DFT results

When polar orthorhombic (Pca21) Hf0.75Zr0.25O2 with Mg on 6.25% of the cation sites and compensating vacancies on 3.12% of the O sites (stress-free, one quasi-random Hf23Zr7Mg2O62 cell) is calculated with r2SCAN+rVV10, the CN_eff(Mg) is 5.2, the average bond length of Mg is 2.078 Å, the CN_eff(Hf) is 6.7, the average bond length of Hf is 2.129 Å, the CN_eff(Zr) is 6.4 and the average bond length of Zr is 2.127 Å.